First-principles data

Calculations on Ca2CdAl7 [P4mm] with r2SCAN yield a density of states within about 0.2 eV of the Fermi energy of 0.200 states/eV per atom. Calculations on CaGaSiN [P4/nmm] with LDA yield a density of states within about 0.2 eV of the Fermi energy of 0.172 states/eV per atom. With PBEsol+U, we obtain for Ag₂CrO₂ [P3̄m1] a density of states within about 0.2 eV of the Fermi energy of 0.278 states/eV per atom, a degree of spin polarisation around EF of 77.11 % and a largest single-site spin moment (m_max) of 2.822 Bohr magnetons. With HSE06, we obtain for RuPb₂ [I4/mcm] a density of states within about 0.2 eV of the Fermi energy of 0.509 states/eV per atom. Calculations on Ta5V [P4/mmm] (-3% uniaxial strain along [110]) with HSE06 yield a density of states within about 0.2 eV of the Fermi energy of 1.107 states/eV per atom, an E_strained − E_unstrained of 8.258 meV atom⁻¹ and an applied uniaxial stress (σ > 0 for tension) of -3.960 GPa. With AM05, we obtain for B2 CoAl [Pm-3m] (+4.5% shear strain between [001] and [110]) a density of states within about 0.2 eV of the Fermi energy of 0.488 states/eV per atom, a mean Fermi velocity ⟨vF⟩ of 3.090 10⁵ m/s, an E_strained − E_unstrained of 11.13 meV atom⁻¹ and a shear component of the stress tensor of 7.043 GPa. With HSE06, we obtain for Sr₂Au₃Si [Pmm2] a density of states within about 0.2 eV of the Fermi energy of 0.331 states/eV per atom. With r2SCAN+SOC, we obtain for Ag9Au [P4/mmm] (remark: doubtful) a density of states within about 0.2 eV of the Fermi energy of 0.231 states/eV per atom. Calculations on ZrNi2Al [Fm-3m] with r2SCAN yield a density of states within about 0.2 eV of the Fermi energy of 0.771 states/eV per atom, a mean Fermi velocity ⟨vF⟩ of 3.482 10⁵ m/s, a Drude plasma energy ħω_p averaged over directions of 4.516 eV and a ρ × λ (directional average) of 9.605 10⁻¹⁶ Ω m². With r2SCAN, we obtain for Ti₃MoRu₄ [P4/mmm] a density of states within about 0.2 eV of the Fermi energy of 0.508 states/eV per atom. With HSE12s, we obtain for HfCuAg [I4mm] a density of states within about 0.2 eV of the Fermi energy of 0.369 states/eV per atom and a mean Fermi velocity ⟨vF⟩ of 2.439 10⁵ m/s. Calculations on Cu₃Sn [P6₃/mmc] (-1% (0001) biaxial strain) with WC (remark: doubtful) yield a density of states within about 0.2 eV of the Fermi energy of 0.291 states/eV per atom. Calculations on Pt₅Au [P4/mmm] (-2.4% (001) biaxial strain) with HSE12 yield a density of states within about 0.2 eV of the Fermi energy of 0.849 states/eV per atom and a ⟨σ∥⟩ (tension positive) of -4.365 GPa. Calculations on TaRh₂Al [P4/mmm] (fixed WRh₂Al cell) with PBEsol yield a density of states within about 0.2 eV of the Fermi energy of 0.462 states/eV per atom and a mean Fermi velocity ⟨vF⟩ of 6.420 10⁵ m/s. Calculations on 1T-TaS2 [P-3m1] with r2SCAN+D3(BJ) yield a density of states within about 0.2 eV of the Fermi energy of 0.502 states/eV per atom and a mean Fermi velocity ⟨vF⟩ of 5.355 10⁵ m/s. With PBEsol, we obtain for PrFeSi [P4/nmm] a density of states within about 0.2 eV of the Fermi energy of 2.285 states/eV per atom, a degree of spin polarisation around EF of 63.77 % and a largest single-site spin moment (m_max) of 1.903 Bohr magnetons.